compound & symmetry & case & functional & result \\
\hline
Fe3NiB4 & Pmn21 & +1.5% biaxial strain in the (100) plane & DFT-PBEsol & distance from boron to the furthest atom in its first coordination sphere 1.790 angstrom; strain perpendicular to the (100) plane -1.459 % \\
InB$_2$AlP$_4$ & No. 38 & under uniaxial strain of +2% in the [001] direction & DFT-PBEsol & distance from boron to the furthest atom in its first coordination sphere 2.087 angstrom; ⟨ε$_⊥$⟩ -0.576 % \\
FeMnB$_2$ & No. 11 & (001) in-plane biaxial strain of +1% & DFT-PBEsol & distance from boron to the furthest atom in its first coordination sphere 1.808 angstrom; strain perpendicular to the (001) plane -1.062 % \\
FeNiB2 & Pmc21 & -1.6% uniaxial strain along [010] & DFT-PBEsol & distance from boron to the furthest atom in its first coordination sphere 2.161 angstrom; ⟨ε$_⊥$⟩ 0.531 % \\
CoFe$_3$B$_2$ & No. 42 & (010) in-plane biaxial strain of +0.8% & DFT (LDA) & distance from boron to the furthest atom in its first coordination sphere 2.129 angstrom; strain perpendicular to the (010) plane -0.555 % \\
WB$_4$ (tungsten tetraboride) & No. 71 & - & DFT-PBEsol & distance from boron to the furthest atom in its first coordination sphere 1.934 angstrom \\
AlB$_2$N$_3$ & No. 42 & at 1.5 GPa & rev-vdW-DF2 & distance from boron to the furthest atom in its first coordination sphere 1.513 angstrom; volumetric change -4.510 % \\
WCr2B3 & Amm2 & +2% biaxial strain in the (001) plane & DFT-PBEsol & distance from boron to the furthest atom in its first coordination sphere 1.852 angstrom; strain perpendicular to the (001) plane -1.285 % \\
orthorhombic Ni$_4$B$_3$ & - & (010) in-plane biaxial strain of -1.6% & DFT-PBEsol & distance from boron to the furthest atom in its first coordination sphere 2.318 angstrom; strain perpendicular to the (010) plane 1.912 % \\
TaMnB2 & Amm2 & +1.5% biaxial strain in the (010) plane & DFT-PBEsol & distance from boron to the furthest atom in its first coordination sphere 1.816 angstrom; strain perpendicular to the (010) plane -1.109 % \\
Al$_3$B$_5$N$_8$ & No. 38 & at 6 GPa & r2SCAN+D3(BJ) & distance from boron to the furthest atom in its first coordination sphere 1.507 angstrom; volumetric change -11.93 % \\
CoFeB$_2$ & No. 38 & under uniaxial strain of +2% in the [100] direction & DFT-PBE & distance from boron to the furthest atom in its first coordination sphere 1.858 angstrom; ⟨ε$_⊥$⟩ -0.796 % \\
B$_8$N$_7$P & No. 8 & under uniaxial strain of +0.8% in the [100] direction & DFT-PBE & distance from boron to the furthest atom in its first coordination sphere 1.842 angstrom; ⟨ε$_⊥$⟩ -0.083 % \\
NiCo$_2$FeB$_2$ & No. 8 & (010) in-plane biaxial strain of +2% & DFT-PBEsol & distance from boron to the furthest atom in its first coordination sphere 2.165 angstrom; strain perpendicular to the (010) plane -2.085 % \\
CrMoB$_8$ & No. 12 & under uniaxial strain of +0.8% in the [010] direction & DFT-PBEsol & distance from boron to the furthest atom in its first coordination sphere 2.271 angstrom; ⟨ε$_⊥$⟩ -0.119 % \\
V$_3$B$_4$ & No. 71 & (010) in-plane biaxial strain of +1% & DFT-r2SCAN & distance from boron to the furthest atom in its first coordination sphere 1.771 angstrom; strain perpendicular to the (010) plane -0.546 % \\